Calculated properties

Cu2HgGeSe2S2 in Fmm2 was studied in r²SCAN, where its 1D u_rms(Cu) at 0 K equals 0.055 Å, its 1D u_rms(Hg) at 0 K equals 0.045 Å, its 1D u_rms(Ge) at 0 K equals 0.041 Å, its 1D u_rms(Se) at 0 K equals 0.043 Å and its 1D u_rms(S) at 0 K equals 0.051 Å.